We ran Stillinger-Weber (force field) on ordered ZnSe0.8Te0.2 in I-4m2, No. 119 (+4.5% shear strain between [110] and [001]) and found that its E_strain is 4.935 meV/atom and its τ is 1.507 GPa.
When RbScO2 in P63/mmc (-4.5% biaxial strain in the (0001) plane) is calculated with PET-MAD-S 1.6 (machine-learned potential), the E_strain is 55.19 meV/atom and the avg. in-plane stress (+ = tension) is -14.58 GPa.